Computed values

Q: What does HSE06@PBE give for a freestanding sheet of Ge₂Sb₄Se₃Te₅ (remark: doubtful)?
A: The E_vac − E_CBM is 4.9 eV.

Task: estimate the WC result for tetragonal HfS₄Sn(110) surface (space group I4₁/a) (d_slab = 8.8 Å).
Answer: E_vac − E_CBM 5.0 eV

Q: What does PBEsol give for a sheet of Sn4SeS3 (space group Pm) (2 layers) (remark: doubtful)?
A: The E_vac − E_CBM is 3.6 eV.

Q: What does PBE give for a freestanding sheet of monoclinic MoO₄W (space group Cm) (number of layers: 1)?
A: The E_vac − E_CBM is 5.5 eV.

Task: estimate the HSE06@PBE result for trigonal CdSeTeZn(11-20) surface (space group P3m1) (d_slab = 4.3 Å).
Answer: E_vac − E_CBM 3.1 eV

Task: estimate the PBEsol+D3(BJ) result for monoclinic SeTe₅(100) surface (space group P2) (d_slab = 5.8 Å).
Answer: E_vac − E_CBM 4.7 eV

Q: What does r²SCAN give for a (110) film of SiO2 (about 11 Å thick, with Se for the outermost O)?
A: The E_vac − E_CBM is 3.8 eV.

Q: What does r²SCAN give for orthorhombic NO₂SrTa(010) surface (space group Pmc2₁) (d_slab = 17.2 Å)?
A: The E_vac − E_CBM is 3.7 eV.

Task: estimate the PBE result for orthorhombic O₅Ta₂(010) surface (space group Cmmm) (d_slab = 19.7 Å).
Answer: E_vac − E_CBM 4.6 eV
When O5Ta2 (phase not stated) is measured, the electron affinity is 3.3 eV.

Q: What does PBE give for monoclinic NbO₅Ta(010) surface (space group Cm) (d_slab = 3.8 Å)?
A: The E_vac − E_CBM is 3.9 eV.

Task: estimate the PBE+U result for a freestanding sheet of monoclinic Br₄CoNi (space group C2/m) (2 layers thick).
Answer: E_vac − E_CBM 4.5 eV

Q: What does PBE give for c-Si(111) surface (12.6 Å film with H-terminated surfaces)?
A: The E_vac − E_CBM is 3.8 eV.

Task: estimate the LDA result for the (010) surface of GeSi3 (space group Pmc21) (6.7 Å film, hydrogen-capped).
Answer: E_vac − E_CBM 3.7 eV

Task: estimate the HSE06 result for rhombohedral Al₄GaSb₅(11-20) surface (space group R3m) (d_slab = 8.8 Å).
Answer: E_vac − E_CBM 3.9 eV

Task: estimate the r²SCAN result for a freestanding sheet of Ga₂In₂SeTe₃ (remark: doubtful).
Answer: E_vac − E_CBM 3.7 eV

Q: What does r²SCAN give for a sheet of SnGeSSe3 (remark: doubtful)?
A: The E_vac − E_CBM is 5.5 eV.

Task: estimate the PBE result for a (0001) surface slab of Al₂O₃ (approximately 11 Å thick, with Sc on the outermost Al sites).
Answer: E_vac − E_CBM 1.1 eV

Task: estimate the PBEsol result for tetragonal SeSiZr(100) surface (space group P4/nmm) (d_slab = 7.2 Å).
Answer: E_vac − E_CBM 4.6 eV

Task: estimate the HSE06 result for trigonal CuS₂Sc(11-20) surface (space group P3m1) (d_slab = 5.6 Å).
Answer: E_vac − E_CBM 3.6 eV

Task: estimate the LDA result for a sheet of WSSe (space group R3m) (1 layer) (remark: doubtful).
Answer: E_vac − E_CBM 3.5 eV

Task: estimate the PBE0@PBE result for tetragonal Mg₂OS(110) surface (space group P4/mmm) (d_slab = 19.4 Å).
Answer: E_vac − E_CBM 1.9 eV

Q: What does PBE give for cubic BP(110) surface (d_slab = 16.0 Å)?
A: The E_vac − E_CBM is 5.1 eV.

Task: estimate the HSE06@PBE result for orthorhombic O₂Zr(100) surface (space group Pca2₁) (d_slab = 5.3 Å).
Answer: E_vac − E_CBM 2.9 eV
In the lab, O2Zr (phase not stated) shows an electron affinity of 2.07 eV.

Task: estimate the PBE+D2 result for a freestanding sheet of monoclinic PTe₃Zn (space group C2/m) (2 layers thick).
Answer: E_vac − E_CBM 4.4 eV